{"formula": "Bi₂InGaO₆", "sg": "P-6m2, no. 187", "case": "P = 1.5 GPa", "xc": "PBE0@PBE", "theoretical lowest direct bandgap [eV]": 3.840}
{"formula": "brucite-type H₂MnO₂", "xc": "rev-vdW-DF2", "remark": "not the ground state", "largest local spin magnetic moment μ_spin [μ_B]": 4.501, "expt.": "ordered moment 4.9 μB (trigonal, for Mn, 4.2 K)"}